elementary step MoO2I2* → MoO2I* + I* on O-covered Mo(110) with 10.7 preadsorbed O atoms per nm², 1.12 nm² cell | optB88-vdW//rev-vdW-DF2 (remark: the same calculation in rev-vdW-DF2 missed its lab check on clean surfaces' barriers; the layer rearranges into a higher form than its reference, and a lower one may exist; the layer has a lower arrangement that the search missed; the barrier may be far too high, as the path may not begin at the reactant's lowest pose; no saddle was found on the path) | energy of the highest point on the proposed reaction path with respect to the isolated adsorbed products 1.01 eV
β-Ga2O3 [C2/m], interstitial W | DD-RSH-CAM (remark: a lower state may be missing; spin-orbit coupling matters here, and is left out; less sure for a partly filled d or f shell; an unsure finite-size correction; the host's gap may be too wide; this method missed its lab check) | transition level (5+/6+) above Ev 2.27 eV | transition level (5+/6+) below Ec 3.48 eV